DFT results

At the DFT-PBE level, ordered Zn0.75Cd0.25Te in #221 (remark: doubtful: it includes the strain energy of another functional's geometry) shows a mixing energy relative to CdTe and ZnTe in the Fm-3m structure of 24.61 meV per atom.